First-principles data

According to DFT-PBE, the (111) surface of Ru [Fm-3m] (13.2 Å film) has a mean distance to the closest neighbouring atom of 2.639 Å, a slab thickness between the outermost nuclei of 10.83 Å and a smallest interatomic separation of 2.611 Å.
At the DFT-PBE level, a (110) film of MnSb4 (about 8 Å thick, with P for the outermost Sb) shows a mean distance to the closest neighbouring atom of 2.494 Å, an out-of-plane distance between the outermost atoms of 6.311 Å and a distance from a substituted site to the nearest host atom in the film of 2.332 Å.
According to DFT-PBEsol, the (11-20) surface of breithauptite (NiSb) [P63/mmc] (3.9 Å film) has a mean distance to the closest neighbouring atom of 2.472 Å, a slab thickness between the outermost nuclei of 2.547 Å and a smallest interatomic separation of 2.472 Å.
According to DFT-PBE, the (110) surface of Na2LiGaAs2 [Cmce] (13.9 Å film) has a mean distance to the closest neighbouring atom of 2.694 Å, a slab thickness between the outermost nuclei of 12.21 Å and a smallest interatomic separation of 2.373 Å.
At the DFT-PBE level, TiTa (010) [No. 65] (t_film = 13.9 Å) shows a mean distance to the closest neighbouring atom of 2.759 Å, a slab thickness between the outermost nuclei of 11.52 Å and a smallest interatomic separation of 2.725 Å.
At the DFT-PBE level, HfZrCN (11-20) [No. 156] (t_film = 6.4 Å) shows a mean distance to the closest neighbouring atom of 2.146 Å, a slab thickness between the outermost nuclei of 4.816 Å and a smallest interatomic separation of 2.089 Å.
According to DFT-PBE, Y2ScAlN4 (11-20) [No. 160] (t_film = 8.2 Å) has a mean distance to the closest neighbouring atom of 2.130 Å, a slab thickness between the outermost nuclei of 6.919 Å and a smallest interatomic separation of 1.895 Å.
According to DFT-r2SCAN, TaNbAsP (010) [No. 7] (t_film = 9.6 Å) has a mean distance to the closest neighbouring atom of 2.508 Å, a slab thickness between the outermost nuclei of 8.803 Å and a smallest interatomic separation of 2.392 Å.
According to DFT (LDA), a (110)-oriented film of GaSb (~9 Å thick, outermost Sb replaced by N) has a mean distance to the closest neighbouring atom of 2.168 Å, an out-of-plane distance between the outermost atoms of 4.885 Å and a distance from a substituted site to the nearest host atom in the film of 1.891 Å.
According to DFT-PBEsol, NaCl-type LaSb (001) (t_film = 9.7 Å) has a mean distance to the closest neighbouring atom of 3.183 Å, a slab thickness between the outermost nuclei of 6.491 Å and a smallest interatomic separation of 3.138 Å.
According to DFT-PBE, WVO4 (010) [No. 65] (t_film = 3.4 Å) has a mean distance to the closest neighbouring atom of 1.941 Å, a slab thickness between the outermost nuclei of 2.605 Å and a smallest interatomic separation of 1.933 Å.
At the DFT-PBEsol level, the (110) facet of galena (PbS) [No. 225] (t_film = 10.4 Å) shows a mean distance to the closest neighbouring atom of 2.835 Å, a slab thickness between the outermost nuclei of 8.148 Å and a smallest interatomic separation of 2.800 Å.
According to DFT-PBEsol, zinc blende HgTe (110) (t_film = 13.8 Å) has a mean distance to the closest neighbouring atom of 2.774 Å, a slab thickness between the outermost nuclei of 11.98 Å and a smallest interatomic separation of 2.757 Å.
According to PBE+D3(BJ), a 2D slab of Fe2AsCl [No. 99] (1 ML) has a mean distance to the closest neighbouring atom of 2.436 Å, an out-of-plane distance between the outermost atoms of 3.483 Å and a unit-cell parameter a of 3.432 Å.
At the DFT-PBEsol level, NiCuAl3 (11-20) [No. 156] (t_film = 6.1 Å) shows a mean distance to the closest neighbouring atom of 2.411 Å, a slab thickness between the outermost nuclei of 4.198 Å and a smallest interatomic separation of 2.347 Å.
According to DFT-PBEsol, ZrGeO4 (100) [No. 119] (t_film = 7.6 Å) has a mean distance to the closest neighbouring atom of 1.876 Å, a slab thickness between the outermost nuclei of 6.190 Å and a smallest interatomic separation of 1.770 Å.
At the DFT-PBE level, YSc5N6 (100) [No. 12] (t_film = 4.9 Å) shows a mean distance to the closest neighbouring atom of 2.079 Å, a slab thickness between the outermost nuclei of 3.237 Å and a smallest interatomic separation of 2.007 Å.
According to DFT-PBEsol, the (110) surface of rock-salt ScN [Fm-3m] (14.2 Å film) has a mean distance to the closest neighbouring atom of 2.158 Å, a slab thickness between the outermost nuclei of 12.43 Å and a smallest interatomic separation of 2.094 Å.
At the DFT (LDA) level, TlPb (11-20) [No. 166] (t_film = 10.3 Å) shows a mean distance to the closest neighbouring atom of 3.273 Å, a slab thickness between the outermost nuclei of 8.297 Å and a smallest interatomic separation of 3.239 Å.
According to PBE+D3(BJ), a sheet of In2Sb2S3Te3 [Cm] (2 layers) has a mean distance to the closest neighbouring atom of 2.720 Å, an out-of-plane distance between the outermost atoms of 16.27 Å and a mean interlayer distance of 9.492 Å.
At the r2SCAN+D3(BJ) level, a sheet of Mg4I5Br3 [Cm] (1 layer) shows a mean distance to the closest neighbouring atom of 2.781 Å, an out-of-plane distance between the outermost atoms of 3.462 Å, a unit-cell parameter a of 8.080 Å and a cell parameter along the b axis of 13.93 Å.
According to rev-vdW-DF2, a sheet of graphite (C) [P63/mmc] (2 layers) has a mean distance to the closest neighbouring atom of 1.423 Å, an out-of-plane distance between the outermost atoms of 3.368 Å and a mean interlayer distance of 3.367 Å.
According to DFT-PBE, MoReS2Te2 (110) [No. 44] (t_film = 15.3 Å) has a mean distance to the closest neighbouring atom of 2.486 Å, a slab thickness between the outermost nuclei of 14.56 Å and a smallest interatomic separation of 2.293 Å.
According to DFT-PBE, HgZnO2 (11-20) [No. 156] (t_film = 3.4 Å) has a mean distance to the closest neighbouring atom of 1.894 Å, a slab thickness between the outermost nuclei of 1.615 Å and a smallest interatomic separation of 1.841 Å.
According to DFT-PBE, HfGeO4 (100) [No. 65] (t_film = 13.2 Å) has a mean distance to the closest neighbouring atom of 1.924 Å, a slab thickness between the outermost nuclei of 12.73 Å and a smallest interatomic separation of 1.801 Å.
According to DFT-PBEsol, the (110) surface of TaRu2Al [P4/mmm] (8.7 Å film) has a mean distance to the closest neighbouring atom of 2.588 Å, a slab thickness between the outermost nuclei of 6.713 Å and a smallest interatomic separation of 2.538 Å.
At the DFT-PBEsol level, the (110) surface of Heusler VMn2Al [Fm-3m] (10.1 Å film) (remark: doubtful) shows a mean distance to the closest neighbouring atom of 2.440 Å, a slab thickness between the outermost nuclei of 8.441 Å and a smallest interatomic separation of 2.370 Å.
At the DFT-PBEsol level, the (001) surface of PtCu4 [Immm] (13.0 Å film) shows a mean distance to the closest neighbouring atom of 2.495 Å, a slab thickness between the outermost nuclei of 11.57 Å and a smallest interatomic separation of 2.476 Å.
According to DFT-PBE, CuInSe2 (11-20) [No. 160] (t_film = 6.2 Å) has a mean distance to the closest neighbouring atom of 2.451 Å, a slab thickness between the outermost nuclei of 4.646 Å and a smallest interatomic separation of 2.361 Å.
According to DFT-PBEsol, the (10-10) surface of WCu5 [P6322] (3.9 Å film) has a mean distance to the closest neighbouring atom of 2.434 Å, a slab thickness between the outermost nuclei of 4.595 Å and a smallest interatomic separation of 2.381 Å.
At the DFT-PBEsol level, a sheet of Al4Te2SeS shows a mean distance to the closest neighbouring atom of 2.458 Å, an out-of-plane distance between the outermost atoms of 5.350 Å, a unit-cell parameter a of 3.851 Å, a cell parameter along the b axis of 6.622 Å and an average distance from Al to its 4 nearest neighbors of 2.540 Å.
At the DFT-PBE level, LiBiI4 (110) [No. 74] (t_film = 9.4 Å) shows a mean distance to the closest neighbouring atom of 2.940 Å, a slab thickness between the outermost nuclei of 7.248 Å and a smallest interatomic separation of 2.824 Å.